Formula  Symmetry  Case  Method  Remark  Result
H8TiP2F6  P-3m1, trigonal  -  SG4  -  average high-frequency dielectric constant 2.529; orientationally averaged refractive index in the long-wavelength limit 1.590; optical birefringence (extraordinary minus ordinary) -0.021
NbRh  Pmma, orthorhombic  -  AM05  doubtful: it includes the strain energy of another functional's geometry  formation energy per atom -0.39 eV per atom
YCdAsO  P4/nmm, tetragonal  with the lattice vectors of YZnAsO  DSH  -  computed bandgap energy 1.80 eV
RbKCl2F12  R-3  +2% biaxial strain in the (11-20) plane, other dimensions held  DFT-HSE06  -  average nearest-neighbor distance 1.926 Å; minimum first-shell coordination distance d_min of F 1.765 Å; first-shell F bond distance (max.) 1.776 Å